Simulation summary

1. F at an interstitial site in amorphous In-Ga oxide (In:Ga = 1:2 at. ratio), site where it relaxes to a fluoride ion in the -1 charge state, F coordinated to Ga (2.00 Å) and In (2.17 Å), Fermi level at the CBM, relative to ½F2: HSE06 (remark: a learned potential made the glass; not checked against measurements; one site in one model) formation energy at charge -1 -2.88 eV
2. self-trapped holes (a peroxide at charge +2) in amorphous In-Ga oxide (In:Ga = 2:1), on atoms within a few Å of an O site at the top of the valence band, originally bonded to Ga at 1.86 Å, Ga at 1.87 Å, In at 2.15 Å, Fermi level at the conduction band minimum, against the perfect film: HSE06 (relaxed in HSE06) (remark: a learned potential made the glass; not checked against measurements, and a related check on crystals missed; one site in one model) formation energy at charge +2 2.72 eV
3. CH2CNC adsorbed on the Al-terminated RuAl(100) surface: optB88-vdW//rev-vdW-DF2 (remark: the same calculation in rev-vdW-DF2 missed its lab check) ΔE_form with CH4, NH3 and H2 gases as the energy reference 5.07 eV
4. adsorbed CH2CHCH on Rh(111) with preadsorbed O at 9.9 atoms/nm², simulation cell of 1.01 nm² in the surface plane: optB88-vdW//rev-vdW-DF2 (remark: the same calculation in rev-vdW-DF2 missed its lab check on clean surfaces; the layer rearranges into a higher form than its reference, and a lower one may exist; the search may have missed a lower arrangement of the layer) formation energy relative to CH4(g) and H2(g) 3.62 eV, change in adsorption energy relative to the clean surface (positive = weaker binding) 1.29 eV
5. SiHI adsorbed on the Si-terminated TaSi2(10-12) surface: RPBE//rev-vdW-DF2 (remark: the same calculation in rev-vdW-DF2 missed its lab check) ΔE_form with SiH4, HI and H2 gases as the energy reference -1.05 eV
6. Ti(HCl)CpN adsorbed on N/Ti-terminated TiN(100): RPBE//rev-vdW-DF2 (remark: the same calculation in rev-vdW-DF2 missed its lab check; some starts fell apart, so it may be short-lived) ΔE_f (vs. Ti(s), CH4(g), HCl(g), NH3(g), H2(g)) 8.97 eV
7. O2 as a molecular interstitial in a low-density model of amorphous InGaZnO4 at 5.24 g/cm³, site: beside a void, form at q = 0: triplet O2, metal bonds: none on either O, E_C − E_F = 0 eV, reference: O2(g): r2SCAN (remark: a learned potential made the glass; not checked against measurements, and a related check on crystals missed; without dispersion; one site in one model; includes a lasting rearrangement of the glass) formation energy at charge -1 -0.37 eV
8. F at an interstitial site in amorphous In-Ga oxide (In:Ga = 1:5 at. ratio), site where it relaxes to a fluoride ion in charge state -1, F coordinated to two Ga atoms at 1.98 and 2.04 Å, E_F at the CBM, relative to ½F2: DD-PBE0 (remark: a learned potential made the glass; not checked against measurements; one site in one model) formation energy at charge -1 -3.71 eV